{"formula": "Cs2LiAmAt6", "sg": "Fm-3m, cubic", "xc": "r2SCAN+rVV10", "electrons per atom (filled shells, Cs 5p)": 6.0, "band centre from the valence band top (filled shells, Cs 5p) [eV]": -8.19, "electrons per atom (filled shells, Am 6d)": 2.0, "band centre from the valence band top (filled shells, Am 6d) [eV]": -3.41, "electrons per atom (filled shells, Am 5f)": 6.4, "band centre from the valence band top (filled shells, Am 5f) [eV]": -0.95}
{"formula": "Zr5TaSb2", "sg": "I4/mcm", "case": "121Sb Mössbauer spectrum", "xc": "r²SCAN", "isomer shift against InSb (Sb) [mm/s]": 1.98, "quadrupole coupling (Sb) [mm/s]": -5.71, "field gradient Vzz (Sb) [×10²¹ V/m²]": 13.0, "field gradient's asymmetry (Sb)": 0.97}
{"formula": "La2NS", "sg": "R-3m, rhombohedral", "xc": "r²SCAN", "plasma frequency [eV]": 3.92, "rms Fermi velocity [×10⁵ m/s]": 5.69, "resistivity times mean free path [×10⁻¹⁶ Ω m²]": 19.0, "lowest plasma frequency [eV]": 3.70, "highest plasma frequency [eV]": 4.03, "resistivity times mean free path along best axis [×10⁻¹⁶ Ω m²]": 18.4}
{"formula": "Ba-Au-Zn compound BaAu9Zn3", "sg": "C2/m, monoclinic", "xc": "r²SCAN", "mean Bader basin volume (Ba) [Å³]": 22.7, "mean Bader basin volume (Au) [Å³]": 20.5, "mean Bader basin volume (Zn) [Å³]": 11.9}
{"formula": "Sc-Cu-Zn compound ScCuZn11", "sg": "C2/m, monoclinic", "xc": "r²SCAN", "quadrupole coupling size (Cu) [MHz]": 4.74, "highest NQR line (Cu) [MHz]": 2.38}
{"formula": "Hf3NiIr2GaAl2", "sg": "Amm2, orthorhombic", "xc": "r²SCAN", "mean interband ε2 from 800 to 2500 nm": 28}
{"formula": "La-Pt-Ga compound LaPtGa4", "sg": "Cmcm, orthorhombic", "xc": "r²SCAN", "colour CIELAB (L*)": 83, "colour CIELAB (a*)": 0.00, "colour CIELAB (b*)": 3, "colour CIELAB (C*)": 3}
{"formula": "Y-Sc-Ir compound YSc4Ir5", "sg": "P4/mmm, tetragonal", "xc": "r²SCAN", "shear modulus [GPa]": 68.7, "Young's modulus [GPa]": 182, "Poisson ratio": 0.32, "density [g/cm³]": 11.9, "hydrostatic bulk modulus [GPa]": 171, "universal anisotropy index": 0.38}
{"formula": "Pt-Al compound PtAl", "sg": "C2/m, monoclinic", "xc": "r²SCAN", "resistivity times mean free path along worst axis [×10⁻¹⁶ Ω m²]": 41.6}
{"formula": "strontium lanthanum niobium oxide Sr3LaNb3O12", "sg": "R3, rhombohedral", "xc": "r²SCAN", "distance to the next valence band [eV]": 0.03}
{"formula": "rubidium sodium gold oxide RbNa2AuO2", "sg": "Pnnm, orthorhombic", "xc": "r2SCAN shifted to the HSE06 gap", "onset of direct absorption at 1 per μm [eV]": 3.67, "calculated onset above band gap [eV]": 0.21, "onset of direct absorption at 10 per μm [eV]": 4.04, "direct absorption at 589 nm [per μm]": 0.00, "efficiency of an ideal solar cell 0.5 μm thick by direct absorption [%]": 0.8}
{"formula": "potassium cerium actinium sulfide K4CeAc3S8", "sg": "R-3m, rhombohedral", "xc": "r2SCAN+rVV10", "distance to the next valence band of its spin [eV]": 1.96, "distance to the valence top of the other spin [eV]": 1.95}
{"formula": "Cs2Rb3IO6", "sg": "C2/m, monoclinic", "xc": "r²SCAN", "shear modulus [GPa]": 17.7, "Young's modulus [GPa]": 46.1, "Poisson ratio": 0.30, "density [g/cm³]": 4.99, "hydrostatic bulk modulus [GPa]": 38.4, "universal anisotropy index": 1.2}
{"formula": "La2YC6", "sg": "C2/m", "xc": "r²SCAN", "states at the Fermi level per eV per atom of its element (La 5d)": 0.50, "states at the Fermi level per eV per atom of its element (La 4f)": 0.12, "states at the Fermi level per eV per atom of its element (Y 4d)": 0.45, "states at the Fermi level per eV per atom of its element (C 2p)": 0.16}
{"formula": "Mg-Pd-Al compound Mg3Pd6Al", "sg": "P21/m, monoclinic", "xc": "r²SCAN", "plasma frequency [eV]": 4.61, "rms Fermi velocity [×10⁵ m/s]": 6.26, "resistivity times mean free path [×10⁻¹⁶ Ω m²]": 15.4, "lowest plasma frequency [eV]": 3.51, "highest plasma frequency [eV]": 5.47, "resistivity times mean free path along best axis [×10⁻¹⁶ Ω m²]": 11.1}
{"formula": "nickel gallium arsenide Ni5GaAs2", "sg": "Immm, orthorhombic", "xc": "r²SCAN", "electrons per atom (filled shells, As 4s)": 1.7, "band centre from the Fermi level (filled shells, As 4s) [eV]": -12.18, "electrons per atom (filled shells, As 4p)": 3.6, "band centre from the Fermi level (filled shells, As 4p) [eV]": -4.87}